Cd2AsPSe6 (R3) by optB88-vdW -> ΔH_mix relative to CdPSe3 (R-3) and CdAsSe3 (R-3) 3.741 meV atom⁻¹